DFT results

Task: estimate the r2SCAN+U result for ZnV3O13P3 (P21).
Answer: electron density-of-states effective mass 5.9 m₀, effective density of states for electrons at T = 300 K 3.6e+20 per cm³, energy offset of the next same-spin conduction band 0.32 eV, separation between the spin-up and spin-down conduction band minima 1.22 eV, valence-band hole effective mass 14 m₀ and density of states effective mass of holes 7.6 m₀

Q: What does r2SCAN+rVV10 give for C16H18Cl2N2O10Pd (P-1)?
A: The average Bader volume of N is 11.8 Å³, the average Bader volume of H is 4.8 Å³, the average Bader volume of Pd is 18.8 Å³, the average Bader volume of C is 8.3 Å³, the average Bader volume of O is 17.1 Å³ and the average Bader volume of Cl is 30.8 Å³.

Task: estimate the r²SCAN result for PtPd2Sb (F-43m).
Answer: volume 16 Å^3/atom

Task: estimate the r2SCAN+rVV10 result for ThNAt (P4/nmm).
Answer: electron effective mass 0.87 m₀

Q: What does r2SCAN+rVV10 give for C3H7CdNO6 (Pna21)?
A: The shear modulus is 11.0 GPa, the Young's modulus (Y) is 29.1 GPa, the Poisson's ratio (μ) is 0.32, the D_calc is 2.54 g cm⁻³, the modulus of hydrostatic compression is 27.4 GPa and the A^U is 0.17.

Task: estimate the r²SCAN result for Zn5IrSc6 (Cmmm).
Answer: stiffness coefficient c44 79.1 GPa, stiffness coefficient c55 75.3 GPa and stiffness coefficient c66 33.1 GPa

Task: estimate the r²SCAN result for Ga4Pd7Y3 (C2/m).
Answer: average Bader volume of Y 15.1 Å³, average Bader volume of Pd 20.2 Å³ and average Bader volume of Ga 15.4 Å³

Q: What does r²SCAN give for Au8Ag2Si (Imm2)?
A: The calculated band gap including spin-orbit coupling is 0.00 eV.

Task: estimate the r²SCAN result for Cu2Pt5Y3 (P4/mbm).
Answer: volume 18 Å^3/atom

Q: What does r²SCAN give for AlAsTe (P213)?
A: The energy separation between the two highest valence bands is 0.00 eV.

Task: estimate the r2SCAN + SOC result for AuSbSe2 (R-3m).
Answer: SOC-induced valence-band spin splitting 0.00 meV, k-linear spin-splitting coefficient of the valence band 0.00 eV Å, conduction-band spin splitting Δc 0.00 meV and linear spin-splitting coefficient of the conduction band 0.00 eV Å

Q: What does r2SCAN+rVV10 give for ThCs2I4Br2 (C2/m)?
A: The volume is 44 Å^3/atom.